α-cristobalite SiO2(101) at a surface fluorine coverage of 4.9 nm⁻², intact adsorbed pyridine, coverage 0.61 per nm² | r2SCAN on r2SCAN+rVV10 geometries | adsorbate-induced VL shift vs. the surface before adsorption -1.09 eV